Relaxed structures from a DFT study of the reaction NH2* + H2O2 → OOH* + NH3 (surface group's replacement) on GaN(10-10), with one NH2 on each top Ga and one H on each top N

They can include metastable forms, forms that only their symmetry keeps from distorting, and reference structures, such as a clean host or a free molecule. Many lattices were held, and may come from another functional. Learned potentials proposed many of the starting structures, and made any amorphous part.

A slab (48 Ga, 38 H, 60 N and 2 O atoms), relaxed in r2SCAN+rVV10 with the first 72 atoms held:
148
Lattice="10.8451 0 0 -4.9375 9.0948 0 0 0 30" pbc="T T F"
H 2.153 0.94 6
H 4.947 2.454 6.001
H 7.739 3.969 6
H -0.313 5.485 6.001
H 2.476 7.003 6
H 5.271 8.517 6.001
H 4.32 0.944 6.148
H 7.113 2.458 6.148
H -0.94 3.975 6.149
H 1.854 5.49 6.149
H 4.644 7.007 6.148
H -3.407 8.523 6.148
N 1.445 0.383 6.471
N 4.237 1.899 6.471
N 7.03 3.414 6.471
N -1.023 4.93 6.472
N 1.769 6.446 6.472
N 4.561 7.962 6.471
H 8.385 1.216 7.479
H 0.332 2.733 7.479
H 3.125 4.248 7.479
H 5.918 5.764 7.479
H -2.135 7.279 7.479
H 0.656 8.796 7.479
Ga 1.394 0.711 8.309
Ga 4.186 2.227 8.309
Ga 6.979 3.743 8.309
Ga -1.074 5.258 8.309
Ga 1.718 6.775 8.31
Ga 4.51 8.29 8.309
N 8.537 0.934 8.448
N 0.484 2.45 8.448
N 3.276 3.966 8.448
N 6.068 5.481 8.448
N -1.985 6.997 8.448
N 0.807 8.513 8.448
Ga 6.809 0.778 9.312
N 3.084 0.95 9.274
Ga -1.244 2.294 9.312
N 5.876 2.466 9.274
Ga 1.548 3.81 9.312
N 8.668 3.982 9.274
Ga 4.341 5.326 9.312
N 0.615 5.498 9.275
Ga -3.712 6.841 9.312
N 3.407 7.013 9.274
Ga -0.92 8.357 9.312
N 6.199 8.529 9.274
N 7.122 0.198 11.127
Ga 2.79 1.514 11.105
N -0.93 1.714 11.127
Ga 5.582 3.03 11.106
N 1.862 3.23 11.127
Ga 8.374 4.546 11.106
N 4.654 4.745 11.127
Ga 0.321 6.062 11.106
N -3.399 6.261 11.127
Ga 3.113 7.577 11.106
N -0.607 7.777 11.128
Ga 5.905 9.093 11.105
Ga 5.421 0.001 12.048
N 1.697 0.198 12.031
Ga 8.213 1.517 12.047
N 4.489 1.714 12.031
Ga 0.16 3.033 12.048
N 7.282 3.229 12.032
Ga 2.952 4.549 12.048
N -0.771 4.745 12.031
Ga 5.745 6.064 12.048
N 2.021 6.261 12.031
Ga -2.309 7.58 12.048
N 4.813 7.777 12.031
Ga 1.396 0.759 13.866
N 8.521 0.957 13.881
Ga 4.185 2.276 13.866
N 0.464 2.471 13.885
Ga 6.981 3.791 13.866
N 3.256 3.988 13.882
Ga -1.072 5.304 13.867
N 6.049 5.504 13.88
Ga 1.717 6.823 13.865
N -2.007 7.017 13.878
Ga 4.512 8.338 13.865
N 0.787 8.535 13.877
Ga 6.815 0.76 14.798
N 3.093 0.957 14.794
Ga 9.609 2.275 14.811
N 5.887 2.474 14.784
Ga 1.56 3.786 14.814
N -2.165 3.989 14.795
Ga 4.351 5.303 14.809
N 0.631 5.499 14.788
Ga 7.141 6.82 14.81
N 3.421 7.018 14.785
Ga -0.915 8.335 14.801
N -4.633 8.538 14.796
Ga -0.005 0.022 16.613
N 7.118 0.199 16.624
Ga 2.791 1.537 16.618
Ga 5.575 3.046 16.607
Ga -2.478 4.576 16.616
N 4.653 4.745 16.643
Ga 0.318 6.075 16.608
N 7.434 6.267 16.641
Ga 3.099 7.599 16.599
N -0.611 7.767 16.62
N 9.909 1.715 16.656
N 1.855 3.229 16.654
N 1.72 0.175 17.499
N 4.52 1.671 17.473
N 7.296 3.219 17.473
N -0.756 4.731 17.499
N 2.046 6.234 17.488
N 4.82 7.768 17.483
Ga 8.21 1.487 17.586
Ga 0.16 3.016 17.612
Ga 2.979 4.509 17.616
Ga 5.75 6.042 17.614
Ga -2.28 7.533 17.607
Ga 0.498 9.04 17.593
H 4.399 1.975 18.445
H 7.102 3.465 18.45
H -0.959 5.133 18.427
H 1.874 6.612 18.427
H 4.628 8.093 18.433
H 1.588 0.489 18.462
N -1.958 6.87 19.338
N 0.855 8.384 19.327
N 8.194 1.08 19.435
N 0.472 2.582 19.427
N 3.264 3.932 19.405
N 6.04 5.771 19.441
H 0.218 7.622 19.552
H 7.795 0.169 19.658
H 0.259 1.632 19.708
H 2.398 3.485 19.724
H -2.835 6.442 19.66
H 6.04 4.822 19.808
H 5.626 0.01 20.029
H 9.045 1.23 19.963
H 3.435 4.727 20.017
H 5.456 6.333 20.05
H -1.724 7.587 20.02
H 7.017 2.173 20.124
H 4.479 2.902 20.093
H -0.024 3.186 20.077
O 5.11 2.194 20.447
O 6.386 2.907 20.414

A slab (48 Ga, 38 H, 60 N and 2 O atoms), relaxed in r2SCAN+rVV10 with the first 72 atoms held:
148
Lattice="10.8451 0 0 -4.9375 9.0948 0 0 0 30" pbc="T T F"
H 2.153 0.94 6
H 4.947 2.454 6.001
H 7.739 3.969 6
H -0.313 5.485 6.001
H 2.476 7.002 6
H 5.27 8.517 6.001
H 4.32 0.944 6.148
H 7.113 2.458 6.148
H -0.94 3.975 6.149
H 1.854 5.49 6.149
H 4.644 7.007 6.148
H -3.407 8.523 6.148
N 1.445 0.383 6.471
N 4.237 1.899 6.471
N 7.03 3.414 6.471
N -1.023 4.93 6.472
N 1.769 6.446 6.472
N 4.561 7.962 6.471
H 8.385 1.216 7.479
H 0.332 2.733 7.479
H 3.125 4.248 7.479
H 5.918 5.764 7.479
H -2.136 7.279 7.479
H 0.656 8.796 7.479
Ga 1.394 0.711 8.309
Ga 4.186 2.227 8.309
Ga 6.978 3.742 8.309
Ga -1.074 5.258 8.31
Ga 1.718 6.775 8.31
Ga 4.51 8.29 8.309
N 8.537 0.934 8.448
N 0.484 2.45 8.448
N 3.276 3.966 8.448
N 6.068 5.481 8.448
N -1.985 6.997 8.448
N 0.807 8.513 8.448
Ga 6.809 0.778 9.312
N 3.084 0.95 9.274
Ga -1.244 2.294 9.312
N 5.876 2.466 9.274
Ga 1.548 3.81 9.312
N 8.668 3.982 9.274
Ga 4.341 5.326 9.312
N 0.615 5.498 9.275
Ga -3.712 6.842 9.312
N 3.407 7.013 9.274
Ga -0.92 8.357 9.312
N 6.199 8.529 9.274
N 7.122 0.198 11.128
Ga 2.79 1.514 11.105
N -0.93 1.714 11.127
Ga 5.582 3.03 11.106
N 1.862 3.23 11.127
Ga 8.374 4.546 11.106
N 4.654 4.746 11.127
Ga 0.321 6.062 11.106
N -3.399 6.261 11.127
Ga 3.113 7.577 11.106
N -0.607 7.777 11.128
Ga 5.905 9.093 11.105
Ga 5.421 0.001 12.048
N 1.697 0.198 12.031
Ga 8.213 1.517 12.047
N 4.49 1.714 12.031
Ga 0.16 3.033 12.048
N 7.282 3.229 12.032
Ga 2.952 4.549 12.048
N -0.771 4.745 12.031
Ga 5.744 6.064 12.048
N 2.021 6.261 12.031
Ga -2.309 7.58 12.048
N 4.813 7.777 12.031
Ga 1.397 0.756 13.865
N 8.516 0.956 13.879
Ga 4.185 2.275 13.867
N 0.467 2.471 13.877
Ga 6.976 3.791 13.865
N 3.258 3.989 13.879
Ga -1.073 5.307 13.865
N 6.048 5.505 13.881
Ga 1.716 6.824 13.865
N -2.004 7.019 13.885
Ga 4.509 8.337 13.865
N 0.785 8.536 13.885
Ga 6.816 0.764 14.805
N 3.097 0.953 14.794
Ga -1.235 2.278 14.798
N 5.884 2.475 14.793
Ga 1.558 3.788 14.803
N -2.167 3.99 14.783
Ga 4.349 5.306 14.808
N 0.628 5.505 14.791
Ga 7.141 6.818 14.813
N 3.416 7.02 14.791
Ga -0.912 8.333 14.817
N 6.211 8.532 14.787
Ga -0.005 0.025 16.602
N 7.112 0.208 16.641
Ga 2.788 1.532 16.615
N -0.928 1.721 16.624
Ga 5.572 3.052 16.617
N 1.87 3.231 16.628
Ga -2.475 4.564 16.606
N 4.654 4.751 16.641
Ga 0.313 6.071 16.615
Ga 3.09 7.603 16.607
N 7.44 6.26 16.65
N -0.611 7.772 16.658
N 1.713 0.172 17.49
N 4.509 1.689 17.504
N 7.295 3.213 17.473
N -0.749 4.706 17.475
N 2.037 6.233 17.496
N 4.815 7.769 17.472
Ga 8.239 1.494 17.576
Ga 0.194 2.995 17.6
Ga 2.975 4.51 17.602
Ga 5.751 6.051 17.605
Ga -2.295 7.542 17.618
Ga 0.496 9.065 17.613
H 1.482 0.509 18.432
H 4.275 2.061 18.435
H -0.946 5.011 18.433
H 1.879 6.606 18.439
H 4.656 8.095 18.429
H 7.196 3.494 18.456
N 0.506 2.338 19.338
N 3.337 3.851 19.335
N 8.485 1.187 19.432
N -2.113 6.921 19.408
N 0.902 8.456 19.359
N 5.977 5.856 19.457
H 1.48 2.451 19.608
H 9.472 1.102 19.676
H 4.207 4.253 19.68
H -3.088 6.788 19.716
H 0.267 7.728 19.676
H 7.984 0.371 19.777
H 6.389 5.019 19.861
H -0.049 2.838 20.03
H 2.629 4.087 20.024
H 5.186 6.136 20.023
H -1.723 7.63 20.025
H 5.805 0.085 20.072
H -1.958 5.184 20.146
H 8.062 2.663 20.159
O 7.794 3.609 20.437
O -1.739 4.258 20.435

A slab (48 Ga, 36 H and 60 N atoms), relaxed in r2SCAN+rVV10 with the first 72 atoms held:
144
Lattice="10.8451 0 0 -4.9375 9.0948 0 0 0 30" pbc="T T F"
H 2.153 0.94 6
H 4.947 2.454 6.001
H 7.739 3.969 6
H -0.313 5.485 6.001
H 2.476 7.002 6
H 5.27 8.517 6.001
H 4.32 0.944 6.148
H 7.113 2.458 6.148
H -0.94 3.975 6.149
H 1.854 5.49 6.149
H 4.644 7.007 6.148
H -3.407 8.523 6.148
N 1.445 0.383 6.471
N 4.237 1.899 6.471
N 7.03 3.414 6.471
N -1.023 4.93 6.472
N 1.769 6.446 6.472
N 4.561 7.962 6.471
H 8.385 1.216 7.479
H 0.332 2.733 7.479
H 3.125 4.248 7.479
H 5.918 5.764 7.479
H -2.136 7.279 7.479
H 0.656 8.796 7.479
Ga 1.394 0.711 8.309
Ga 4.186 2.227 8.309
Ga 6.978 3.742 8.309
Ga -1.074 5.258 8.31
Ga 1.718 6.775 8.31
Ga 4.51 8.29 8.309
N 8.537 0.934 8.448
N 0.484 2.45 8.448
N 3.276 3.966 8.448
N 6.068 5.481 8.448
N -1.985 6.997 8.448
N 0.807 8.513 8.448
Ga 6.809 0.778 9.312
N 3.084 0.95 9.274
Ga -1.244 2.294 9.312
N 5.876 2.466 9.274
Ga 1.548 3.81 9.312
N 8.668 3.982 9.274
Ga 4.341 5.326 9.312
N 0.615 5.498 9.275
Ga -3.712 6.842 9.312
N 3.407 7.013 9.274
Ga -0.92 8.357 9.312
N 6.199 8.529 9.274
N 7.122 0.198 11.128
Ga 2.79 1.514 11.105
N -0.93 1.714 11.127
Ga 5.582 3.03 11.106
N 1.862 3.23 11.127
Ga 8.374 4.546 11.106
N 4.654 4.746 11.127
Ga 0.321 6.062 11.106
N -3.399 6.261 11.127
Ga 3.113 7.577 11.106
N -0.607 7.777 11.128
Ga 5.905 9.093 11.105
Ga 5.421 0.001 12.048
N 1.697 0.198 12.031
Ga 8.213 1.517 12.047
N 4.49 1.714 12.031
Ga 0.16 3.033 12.048
N 7.282 3.229 12.032
Ga 2.952 4.549 12.048
N -0.771 4.745 12.031
Ga 5.744 6.064 12.048
N 2.021 6.261 12.031
Ga -2.309 7.58 12.048
N 4.813 7.777 12.031
Ga 1.395 0.758 13.864
N 8.518 0.955 13.878
Ga 4.186 2.276 13.866
N 0.464 2.472 13.878
Ga 6.979 3.79 13.867
N 3.257 3.989 13.88
Ga -1.073 5.306 13.867
N 6.048 5.503 13.883
Ga 1.717 6.824 13.866
N -2.005 7.018 13.881
Ga 4.51 8.336 13.866
N 0.788 8.537 13.88
Ga 6.819 0.758 14.806
N 3.095 0.955 14.788
Ga 9.608 2.275 14.803
N 5.888 2.473 14.793
Ga 1.555 3.791 14.802
N -2.167 3.99 14.795
Ga 4.348 5.304 14.809
N 0.626 5.506 14.792
Ga 7.142 6.819 14.809
N 3.417 7.018 14.792
Ga -0.912 8.336 14.806
N -4.632 8.533 14.789
Ga 10.829 0.022 16.606
N 7.116 0.201 16.634
Ga 2.787 1.54 16.607
N 9.905 1.718 16.631
Ga 5.581 3.047 16.616
N 1.862 3.236 16.629
Ga 8.369 4.558 16.619
N 4.655 4.746 16.644
Ga 0.317 6.081 16.615
N 7.444 6.257 16.648
Ga 3.099 7.597 16.613
N -0.613 7.776 16.637
N 1.716 0.174 17.488
N 4.508 1.688 17.488
N 7.3 3.206 17.509
N -0.748 4.714 17.485
N 2.037 6.231 17.504
N 4.824 7.761 17.481
Ga 8.227 1.476 17.607
Ga 0.188 2.982 17.598
Ga 2.973 4.51 17.605
Ga 5.754 6.044 17.599
Ga -2.297 7.549 17.599
Ga 0.499 9.058 17.606
H 1.515 0.536 18.425
H 4.272 2.031 18.427
H 7.085 3.566 18.447
H 1.855 6.618 18.44
H 4.655 8.137 18.422
H -0.864 5.004 18.458
N 8.596 0.818 19.337
N 3.285 3.81 19.334
N 0.841 8.425 19.349
N 0.404 2.545 19.402
N 6.029 5.483 19.387
N -1.927 7.07 19.392
H 7.878 0.161 19.636
H 0.044 7.85 19.639
H -0.098 1.715 19.702
H 1.367 2.497 19.719
H 4.227 3.99 19.669
H -2.208 6.142 19.688
H 6.723 6.087 19.82
H 5.186 5.628 19.938
H 5.854 0.075 20.037
H 8.66 1.533 20.056
H 2.649 4.148 20.05
H -2.276 7.717 20.092

A slab (48 Ga, 35 H, 59 N and 2 O atoms), relaxed in r2SCAN+rVV10 with the first 72 atoms held:
144
Lattice="10.8451 0 0 -4.9375 9.0948 0 0 0 30" pbc="T T F"
H 2.153 0.94 6
H 4.947 2.454 6.001
H 7.739 3.969 6
H -0.313 5.485 6.001
H 2.476 7.003 6
H 5.271 8.517 6.001
H 4.32 0.944 6.148
H 7.113 2.458 6.148
H -0.94 3.975 6.149
H 1.854 5.49 6.149
H 4.644 7.007 6.148
H -3.407 8.523 6.148
N 1.445 0.383 6.471
N 4.237 1.899 6.471
N 7.03 3.414 6.471
N -1.023 4.93 6.472
N 1.769 6.446 6.472
N 4.561 7.962 6.471
H 8.385 1.216 7.479
H 0.332 2.733 7.479
H 3.125 4.248 7.479
H 5.918 5.764 7.479
H -2.135 7.279 7.479
H 0.656 8.796 7.479
Ga 1.394 0.711 8.309
Ga 4.186 2.227 8.309
Ga 6.979 3.743 8.309
Ga -1.074 5.258 8.309
Ga 1.718 6.775 8.31
Ga 4.51 8.29 8.309
N 8.537 0.934 8.448
N 0.484 2.45 8.448
N 3.276 3.966 8.448
N 6.068 5.481 8.448
N -1.985 6.997 8.448
N 0.807 8.513 8.448
Ga 6.809 0.778 9.312
N 3.084 0.95 9.274
Ga -1.244 2.294 9.312
N 5.876 2.466 9.274
Ga 1.548 3.81 9.312
N 8.668 3.982 9.274
Ga 4.341 5.326 9.312
N 0.615 5.498 9.275
Ga -3.712 6.841 9.312
N 3.407 7.013 9.274
Ga -0.92 8.357 9.312
N 6.199 8.529 9.274
N 7.122 0.198 11.127
Ga 2.79 1.514 11.105
N -0.93 1.714 11.127
Ga 5.582 3.03 11.106
N 1.862 3.23 11.127
Ga 8.374 4.546 11.106
N 4.654 4.745 11.127
Ga 0.321 6.062 11.106
N -3.399 6.261 11.127
Ga 3.113 7.577 11.106
N -0.607 7.777 11.128
Ga 5.905 9.093 11.105
Ga 5.421 0.001 12.048
N 1.697 0.198 12.031
Ga 8.213 1.517 12.047
N 4.489 1.714 12.031
Ga 0.16 3.033 12.048
N 7.282 3.229 12.032
Ga 2.952 4.549 12.048
N -0.771 4.745 12.031
Ga 5.745 6.064 12.048
N 2.021 6.261 12.031
Ga -2.309 7.58 12.048
N 4.813 7.777 12.031
Ga 1.395 0.759 13.865
N 8.516 0.955 13.88
Ga 4.185 2.277 13.866
N 0.464 2.472 13.88
Ga 6.981 3.79 13.866
N 3.252 3.987 13.88
Ga -1.073 5.307 13.867
N 6.049 5.503 13.879
Ga 1.715 6.824 13.865
N -2.004 7.02 13.88
Ga 4.511 8.337 13.866
N 0.783 8.535 13.88
Ga 6.814 0.754 14.8
N 3.094 0.959 14.792
Ga -1.235 2.274 14.803
N 5.889 2.472 14.79
Ga 1.552 3.79 14.809
N -2.164 3.989 14.793
Ga 4.347 5.306 14.801
N 0.626 5.508 14.797
Ga 7.14 6.822 14.806
N 3.415 7.019 14.786
Ga -0.916 8.338 14.808
N -4.633 8.538 14.788
Ga -0.003 0.015 16.614
N 7.107 0.186 16.637
Ga 2.774 1.538 16.612
N 9.905 1.709 16.636
Ga 5.571 3.061 16.607
N 1.841 3.23 16.641
Ga -2.477 4.575 16.614
N 4.64 4.749 16.632
Ga 0.309 6.087 16.618
N 7.44 6.267 16.635
Ga 3.117 7.592 16.61
N -0.616 7.784 16.642
N 1.716 0.182 17.501
Ga 8.203 1.495 17.545
N 4.503 1.705 17.488
N 7.296 3.216 17.488
N -0.756 4.729 17.499
N 2.04 6.24 17.502
N 4.84 7.753 17.476
Ga 0.158 2.997 17.617
Ga 2.96 4.504 17.6
Ga 5.753 6.032 17.6
Ga -2.305 7.55 17.612
Ga 0.477 9.079 17.596
H 1.508 0.564 18.434
H 4.326 2.085 18.426
H 7.135 3.555 18.444
H -0.936 5.096 18.441
H 4.58 8.072 18.424
H 1.878 6.577 18.454
N 3.277 3.831 19.336
N 6.079 5.388 19.342
O 8.337 1.175 19.376
N 0.418 2.302 19.351
N -1.956 6.905 19.352
N 0.786 8.563 19.4
H -0.435 1.814 19.637
H 2.567 3.152 19.605
H 5.395 4.678 19.602
H -2.66 6.212 19.613
H 0.173 7.791 19.665
H 2.468 8.612 19.669
O 3.455 8.837 19.687
H 5.527 0.224 20.052
H 0.557 3.02 20.057
H 3.303 4.529 20.073
H 6.035 6.103 20.063
H -1.999 7.626 20.067

A slab (48 Ga, 35 H, 59 N and 2 O atoms), relaxed in r2SCAN+rVV10 with the first 72 atoms held:
144
Lattice="10.8451 0 0 -4.9375 9.0948 0 0 0 30" pbc="T T F"
H 2.153 0.94 6
H 4.947 2.454 6.001
H 7.739 3.969 6
H -0.313 5.485 6.001
H 2.476 7.003 6
H 5.271 8.517 6.001
H 4.32 0.944 6.148
H 7.113 2.458 6.148
H -0.94 3.975 6.149
H 1.854 5.49 6.149
H 4.644 7.007 6.148
H -3.407 8.523 6.148
N 1.445 0.383 6.471
N 4.237 1.899 6.471
N 7.03 3.414 6.471
N -1.023 4.93 6.472
N 1.769 6.446 6.472
N 4.561 7.962 6.471
H 8.385 1.216 7.479
H 0.332 2.733 7.479
H 3.125 4.248 7.479
H 5.918 5.764 7.479
H -2.135 7.279 7.479
H 0.656 8.796 7.479
Ga 1.394 0.711 8.309
Ga 4.186 2.227 8.309
Ga 6.979 3.743 8.309
Ga -1.074 5.258 8.309
Ga 1.718 6.775 8.31
Ga 4.51 8.29 8.309
N 8.537 0.934 8.448
N 0.484 2.45 8.448
N 3.276 3.966 8.448
N 6.068 5.481 8.448
N -1.985 6.997 8.448
N 0.807 8.513 8.448
Ga 6.809 0.778 9.312
N 3.084 0.95 9.274
Ga -1.244 2.294 9.312
N 5.876 2.466 9.274
Ga 1.548 3.81 9.312
N 8.668 3.982 9.274
Ga 4.341 5.326 9.312
N 0.615 5.498 9.275
Ga -3.712 6.841 9.312
N 3.407 7.013 9.274
Ga -0.92 8.357 9.312
N 6.199 8.529 9.274
N 7.122 0.198 11.127
Ga 2.79 1.514 11.105
N -0.93 1.714 11.127
Ga 5.582 3.03 11.106
N 1.862 3.23 11.127
Ga 8.374 4.546 11.106
N 4.654 4.745 11.127
Ga 0.321 6.062 11.106
N -3.399 6.261 11.127
Ga 3.113 7.577 11.106
N -0.607 7.777 11.128
Ga 5.905 9.093 11.105
Ga 5.421 0.001 12.048
N 1.697 0.198 12.031
Ga 8.213 1.517 12.047
N 4.489 1.714 12.031
Ga 0.16 3.033 12.048
N 7.282 3.229 12.032
Ga 2.952 4.549 12.048
N -0.771 4.745 12.031
Ga 5.745 6.064 12.048
N 2.021 6.261 12.031
Ga -2.309 7.58 12.048
N 4.813 7.777 12.031
Ga 1.396 0.76 13.866
N 8.516 0.956 13.879
Ga 4.185 2.278 13.867
N 0.466 2.473 13.881
Ga 6.98 3.79 13.867
N 3.253 3.988 13.883
Ga -1.073 5.306 13.866
N 6.047 5.503 13.88
Ga 1.716 6.823 13.867
N -2.003 7.02 13.879
Ga 4.511 8.337 13.865
N 0.786 8.535 13.879
Ga 6.815 0.755 14.8
N 3.095 0.958 14.794
Ga -1.235 2.275 14.802
N 5.887 2.472 14.794
Ga 1.553 3.79 14.814
N -2.165 3.989 14.79
Ga 4.347 5.306 14.806
N 0.626 5.506 14.795
Ga -3.705 6.823 14.804
N 3.417 7.019 14.787
Ga -0.913 8.337 14.808
N -4.633 8.537 14.786
Ga 10.835 0.014 16.609
N 7.111 0.192 16.636
Ga 2.785 1.54 16.614
N 9.909 1.711 16.634
Ga 5.57 3.057 16.612
N 1.853 3.229 16.649
Ga -2.474 4.575 16.611
N 4.643 4.748 16.641
Ga 0.306 6.08 16.618
N 7.44 6.267 16.631
Ga 3.116 7.596 16.61
N -0.61 7.785 16.64
N 1.719 0.173 17.485
Ga 8.208 1.502 17.542
N 4.505 1.702 17.503
N 7.296 3.22 17.483
N -0.756 4.716 17.49
N 2.034 6.248 17.487
N 4.84 7.752 17.483
Ga 0.176 2.996 17.623
Ga 2.962 4.517 17.607
Ga 5.757 6.033 17.602
Ga -2.294 7.54 17.603
Ga 0.487 9.073 17.605
H 1.505 0.49 18.433
H 4.296 2.082 18.436
H 7.155 3.547 18.444
H -0.917 5.066 18.442
H 1.877 6.569 18.446
H 4.583 8.086 18.428
N 6.125 5.415 19.348
N -1.942 6.913 19.343
O 8.294 1.231 19.38
N 0.369 2.587 19.439
N 3.21 3.906 19.373
N 0.824 8.542 19.398
H 5.55 4.623 19.622
H -2.653 6.237 19.627
H 1.173 2.052 19.743
H 0.227 7.759 19.666
H 2.523 8.626 19.681
O 3.495 8.901 19.704
H -0.463 2.148 19.83
H 2.296 3.716 19.787
H 3.625 4.618 19.968
H 5.57 0.193 20.062
H 6.009 6.114 20.076
H -1.923 7.63 20.062

A slab (48 Ga, 35 H, 59 N and 2 O atoms), relaxed in r2SCAN+rVV10 with the first 72 atoms held:
144
Lattice="10.8451 0 0 -4.9375 9.0948 0 0 0 30" pbc="T T F"
H 2.153 0.94 6
H 4.947 2.454 6.001
H 7.739 3.969 6
H -0.313 5.485 6.001
H 2.476 7.003 6
H 5.271 8.517 6.001
H 4.32 0.944 6.148
H 7.113 2.458 6.148
H -0.94 3.975 6.149
H 1.854 5.49 6.149
H 4.644 7.007 6.148
H -3.407 8.523 6.148
N 1.445 0.383 6.471
N 4.237 1.899 6.471
N 7.03 3.414 6.471
N -1.023 4.93 6.472
N 1.769 6.446 6.472
N 4.561 7.962 6.471
H 8.385 1.216 7.479
H 0.332 2.733 7.479
H 3.125 4.248 7.479
H 5.918 5.764 7.479
H -2.135 7.279 7.479
H 0.656 8.796 7.479
Ga 1.394 0.711 8.309
Ga 4.186 2.227 8.309
Ga 6.979 3.743 8.309
Ga -1.074 5.258 8.309
Ga 1.718 6.775 8.31
Ga 4.51 8.29 8.309
N 8.537 0.934 8.448
N 0.484 2.45 8.448
N 3.276 3.966 8.448
N 6.068 5.481 8.448
N -1.985 6.997 8.448
N 0.807 8.513 8.448
Ga 6.809 0.778 9.312
N 3.084 0.95 9.274
Ga -1.244 2.294 9.312
N 5.876 2.466 9.274
Ga 1.548 3.81 9.312
N 8.668 3.982 9.274
Ga 4.341 5.326 9.312
N 0.615 5.498 9.275
Ga -3.712 6.841 9.312
N 3.407 7.013 9.274
Ga -0.92 8.357 9.312
N 6.199 8.529 9.274
N 7.122 0.198 11.127
Ga 2.79 1.514 11.105
N -0.93 1.714 11.127
Ga 5.582 3.03 11.106
N 1.862 3.23 11.127
Ga 8.374 4.546 11.106
N 4.654 4.745 11.127
Ga 0.321 6.062 11.106
N -3.399 6.261 11.127
Ga 3.113 7.577 11.106
N -0.607 7.777 11.128
Ga 5.905 9.093 11.105
Ga 5.421 0.001 12.048
N 1.697 0.198 12.031
Ga 8.213 1.517 12.047
N 4.489 1.714 12.031
Ga 0.16 3.033 12.048
N 7.282 3.229 12.032
Ga 2.952 4.549 12.048
N -0.771 4.745 12.031
Ga 5.745 6.064 12.048
N 2.021 6.261 12.031
Ga -2.309 7.58 12.048
N 4.813 7.777 12.031
Ga 1.396 0.757 13.867
N 8.519 0.955 13.877
Ga 4.184 2.277 13.867
N 0.467 2.471 13.877
Ga 6.98 3.79 13.868
N 3.254 3.988 13.881
Ga -1.074 5.306 13.867
N 6.05 5.503 13.88
Ga 1.717 6.821 13.867
N -2.004 7.02 13.881
Ga 4.512 8.336 13.866
N 0.784 8.531 13.876
Ga 6.813 0.755 14.788
N 3.095 0.957 14.792
Ga -1.232 2.277 14.796
N 5.887 2.472 14.792
Ga 1.555 3.788 14.81
N -2.165 3.989 14.797
Ga 4.352 5.301 14.806
N 0.626 5.504 14.793
Ga -3.703 6.819 14.81
N 3.421 7.016 14.792
Ga -0.915 8.338 14.81
N 6.211 8.532 14.793
Ga 0.002 0.016 16.614
N 7.118 0.189 16.613
Ga 2.782 1.53 16.617
N -0.924 1.711 16.625
Ga 5.572 3.046 16.619
N 1.849 3.224 16.639
Ga -2.481 4.57 16.623
N 4.649 4.745 16.638
Ga 0.305 6.084 16.612
N 7.437 6.267 16.643
Ga 3.113 7.594 16.611
N -0.613 7.784 16.643
N 1.716 0.178 17.503
Ga 8.221 1.5 17.521
N 4.508 1.68 17.492
N 7.301 3.2 17.49
N -0.755 4.727 17.5
N 2.043 6.227 17.487
N 4.829 7.763 17.508
Ga 0.166 2.998 17.616
Ga 2.966 4.495 17.599
Ga 5.755 6.025 17.613
Ga -2.3 7.549 17.616
Ga 0.513 9.061 17.599
H 1.513 0.563 18.436
H 4.349 2.043 18.44
H -0.929 5.093 18.443
H 1.839 6.543 18.437
H 7.153 3.492 18.463
H 4.64 8.095 18.46
O 8.51 0.871 19.254
N 0.428 2.303 19.348
N 3.281 3.834 19.336
N 6.086 5.401 19.354
N -1.941 6.936 19.362
N 0.898 8.682 19.41
H 1.83 8.299 19.549
H -0.415 1.796 19.629
H 2.581 3.151 19.616
H 5.43 4.672 19.631
H -2.634 6.241 19.641
H 0.235 8.05 19.851
H 6.797 1.045 20.084
O 7.582 1.652 20.094
H 0.556 3.02 20.057
H 3.327 4.528 20.075
H 6.065 6.107 20.084
H -1.982 7.666 20.069
